Compound, Space group, System, observed, Functional, Remark, Result
TaNbSb, P4/nmm, -, -, DFT-r2SCAN, -, formation energy -0.17 eV per atom
NbPtAl, "F-43m, no. 216", -, -, r2SCANh, -, calculated band-gap energy 0.73 eV
Bi4As2S3, P-3m1, -, -, r2SCAN+rVV10, -, modulus of rigidity (G) 28 GPa; Young's modulus 70 GPa
SnGe9, P2/c, (100) surface, -, r2SCAN+rVV10, may be polar, surface energy σ 1.19 J m⁻²
LiY2SbO6, "R3, no. 146", -, -, DFT-r2SCAN, -, bulk modulus B 122 GPa
Te2SO7, "Pmn2_1, no. 31", -, density 4.61 g/cm³ (calculated from X-ray cell), r2SCAN+rVV10, -, ρ_calc 4.65 g/cm³; ΔE vs. competing phases -45 meV/atom; E_coh 4.07 eV per atom
MoFe42Si13As2, "I4mm, no. 107", -, -, DFT-r2SCAN, the magnetic order is undecided, net spin moment 1.66 μB/atom
HoSnGe(111) surface, "Cmcm, no. 63", -, -, DFT-r2SCAN, -, WF 3.91 eV
AuTaO3, "C2/m, no. 12", -, -, DFT-HSE06, -, calculated band-gap energy 2.63 eV
Al2Ti3O2N4, R-3m, (0001) surface, -, DFT-r2SCAN, -, surface energy σ 0.10 J m⁻²
Cu2CdSiTe4, Pmn21, -, -, DFT-r2SCAN, -, modulus of rigidity (G) 24 GPa; Young's modulus 62 GPa
ScMn2Fe4Sn6, Cmmm, -, -, DFT-r2SCAN, -, site magnetic moment (max.) 3.40 μB; saturation magnetic polarisation Js 0.00 T; magnitude of the spin polarisation of the Fermi-level density of states 0.00 %; FM stabilisation energy against the most favourable competing order -4 meV per magnetic atom